We ran HSE06 on r²SCAN geometries on an O atom (of a hydroxyl; neighbours Zn at 1.95 Å (which has 4 O), In at 2.17 Å (4 O); H at 0.984 Å; 0.98 Å from the defect) at interstitial H (charge -1; as a hydroxyl; nearest metals Ga at 2.5 Å, Zn at 2.5 Å, In at 2.6 Å, In at 2.6 Å and Zn at 3.3 Å) in amorphous InGaZnO₄ generated with a cooling rate of 3 K/ps (remark: such values missed their lab check; a learned potential made the glass; it may ionize in a larger cell; metals trap two of the electrons, and in HSE06 such forms are almost never as stable as charge +1) and found that its quadrupole coupling C_Q of ¹⁷O is -4.51 MHz and its field-gradient asymmetry η is 0.76.